Simulation summary

Within r²SCAN, HfRu₄Si₄Sr (C2/m) (-1.6% isotropic strain within the (010) plane) is found to have a density of states within about 0.2 eV of the Fermi level of 0.433 states/eV per atom.
Ge₂MgMnN₄ (Cm) was studied in LDA, where its density of states within about 0.2 eV of the Fermi level equals 0.149 states/eV per atom, its spin polarisation near the Fermi level equals 47.43 % and its largest spin moment on one atom equals 4.507 μB.